Calculated properties

Formula & Case & Theory & Remark & Uncorrected change in energy on oxygen uptake by the stoichiometric interface, with O₂ at 0 K as reference [eV per O added] \\
\hline
MFM capacitor at 0 V (ferroelectric: Pca21 Hf₀.₅Zr₀.₅O₂ (111), both electrodes: Ir (111)) & 6 cation planes thick, ordered alloy, fcc Ir strained to fit the film, abrupt single-domain model, polarization counted from cubic fluorite, with 1/2 O added for each outermost cation at its top interface, polarized toward the top interface & RPBE on r2SCAN+rVV10 geometries & not checked against measurements; includes any change in the interface's reconstruction & -1.66 \\